Calculated properties

* PtRuNi2Si4 (Pm): DFT (PBEsol) mean bond length between the Ru site and its 10 nearest neighbours 2.598 Å